{"formula": "the gas-phase dissociative ionization e⁻ + MoCpCl(CO)2 → MoCpCl(CO)⁺ + CO + 2 e⁻", "xc": "B2GP-PLYP-D3(BJ)//ωB97X-D3(BJ)", "remark": "not checked against measurements; a ground state's spin is unsure", "thermodynamic threshold (T = 0 K) [eV]": 8.63}
{"formula": "gas-phase RhCl(PF3)2 + NH3 → RhH(NH2)Cl(PF3)2 oxidative addition transition state", "case": "singlet reaction channel", "xc": "ωB97X-D3(BJ)", "interatomic distance R(N-H) of the cleaving bond [Å]": 1.77, "MBO(N–H) for the breaking bond": 0.31, "r(Rh–N) for the bond being formed [Å]": 1.98, "forming-bond Rh-N Mayer BO": 0.80, "r(Rh–H) for the bond being formed [Å]": 1.55, "forming-bond Rh-H Mayer BO": 0.70}
{"formula": "the gas-phase reaction SiHMe3 → SiHMe2 + Me", "xc": "ωB97M-V//PBE0-D3(BJ)", "bond dissociation enthalpy (BDE) at 298 K [kJ/mol]": 390.3, "Gibbs free energy of reaction at 298 K and 1 bar [kJ/mol]": 339, "Gibbs free energy of reaction at 500 K and 1 bar [kJ/mol]": 304, "Gibbs free energy of reaction at 700 K and 1 bar [kJ/mol]": 270}
{"formula": "InGaZnO4 in the amorphous state", "case": "Ga atom (neighbours O at 1.77, 1.87, 1.89 and 1.89 Å; nearest metal Ga at 2.78 Å), no defects, quench #8", "xc": "r²SCAN", "remark": "not checked against measurements; a learned potential made the glass", "initial-state chemical shift of the Ga 1s binding energy from its mean in the defect-free film [eV]": 0.24}